Within HSE06, Ca2Zn3STe4 (space group R3m) is found to have a theoretical lowest direct band-gap energy E$_{dir}$ of 2.055 eV and a directional harmonic mean hole mass ⟨1/m$_h$*⟩⁻¹ of 0.393 mₑ.